Sc3Ga (I4/mmm) / PET-OMat-S (machine-learned potential) (remark: without LO-TO splitting) / top zone-centre optical mode 252 cm^-1
TiSiC2 (P3m1), at 3 GPa / DFT-r2SCAN / cell volume per atom 11.5 Å^3/atom
Sn2Ge4SiC (Fmm2), +2.4% uniaxial strain along [001] / HSE03 / density of states N(E) averaged over approximately EF ± 0.2 eV 0.020 states/eV per atom / strain energy per atom 4.021 meV atom⁻¹ / uniaxial stress σ (positive in tension) 2.496 GPa
SrAl2Te4 (strontium aluminum telluride) (I422) / PBEsol0 / calculated band gap 2.82 eV
GaK3O8P2 (C2/m) / DFT-r2SCAN / CBM effective mass 0.52 m_e
GeSe3Sn2 (P3m1), -0.8% biaxial strain in the (11-20) plane / DFT-PBEsol / strain component in the direction normal to (11-20) 0.473 %
Al3AsInP2Sb (P1) / DFT-r2SCAN / E_form -0.50 eV atom⁻¹
Sb3AlNAs3 (Cm) / DFT-r2SCAN (remark: doubtful: it relaxed to a cell whose proportions differ from the given one's by over 8%) / CBM effective mass 0.31 m_e